| formula | system | theory | remark | Fermi-referenced Cu 2p3/2 XPS binding energy calibrated to a single measured peak [eV] | ΔEB(Cu 2p3/2) relative to the substrate line [eV] |
|---|---|---|---|---|---|
| adsorbate-free Cu(111) | surface Cu atom (bonded to 9 Cu, and to N of the adsorbate; 0.1 Å above the adsorbate-free surface's top heavy atom) beside reacted N2O (split into N2 (on Cu) and O (on Cu)), adsorption density 1.14 nm⁻² | PBEsol ΔSCF on r2SCAN+rVV10 geometries | other products may be lower | 932.85 | 0.04 |